Simulation summary

PH2* dissociation to PH* + H* on Si-terminated RhSi(011), a MnP-type structure indexed with b < a < c by rev-vdW-DF2 => P-H bond length in the transition state (breaking bond) 1.95 angstrom, magnitude of the imaginary vibrational wavenumber at the saddle point, slab kept rigid 334 cm^-1, net adsorbate charge at the transition state from Bader analysis -0.22 e, ZPE correction to the forward barrier -0.10 eV
the reaction NbCp2* → Nb(Cp)* + (Cp)* on Si-terminated NbSi2(10-12) by r2SCAN+rVV10//rev-vdW-DF2 (remark: this method puts whole depositions too far uphill) => ΔrE for separately adsorbed species -1.13 eV
a-InGaZnO (In:Ga:Zn = 4:2:3), O atom (bonded to 1 In, 1 Ga and 1 Zn; 2.55 Å from the defect) at an O vacancy holding two H (charge +2; as one H on metal and a hydroxyl; the missing O was bonded to 3 In; nearest metals In at 2.0 Å, In at 2.2 Å, In at 2.2 Å, Ga at 3.0 Å and Zn at 3.1 Å) by HSE06 on r2SCAN geometries (remark: such values missed their lab check; a learned potential made the glass; the sign means little, as η is near 1) => nuclear quadrupole coupling constant C_Q of ¹⁷O -5.36 MHz
wurtzite ZnO (space group P63mc), Na on Zn's site, charge -1, no free-carrier scattering, 1e20 defects/cm³ by r2SCAN + T-matrix and Boltzmann transport (remark: this method missed its lab check on dopants that give free carriers; the defect's scattering is probably a little low) => average phonon-defect relaxation rate 1/τ at 1.5 THz, force-constant change only 2.1 ns⁻¹, average phonon-defect relaxation rate 1/τ at 2 THz, force-constant change only 9.1 ns⁻¹, average phonon-defect relaxation rate 1/τ at 3 THz, force-constant change only 33 ns⁻¹, average phonon-defect relaxation rate 1/τ at 4 THz, force-constant change only 23 ns⁻¹